| formula | space group | theory | heat of formation [eV atom⁻¹] |
|---|---|---|---|
| ordered ZrSe0.5S0.5 | No. 164 | GGA-PBEsol | -1.58 |